DFT results

r²SCAN+rVV10 with HSE06 band edges run on fcc Pd(111)/hexagonal CuI(0001)A Schottky contact, fit 3 (remark: this method failed a lab check: a barrier's change between two metals on one substrate) finished: n-type Schottky barrier = 1.64 eV, p-type Schottky barrier = 0.949 eV
r²SCAN+rVV10 with HSE06 band edges run on P-6m2 LiPd(0001) on P3121 GaPO4(0001), fit 2 (remark: this method failed a lab check: a barrier's change between two metals on one substrate) finished: n-type Schottky barrier = 0.332 eV, p-type Schottky barrier = 6.38 eV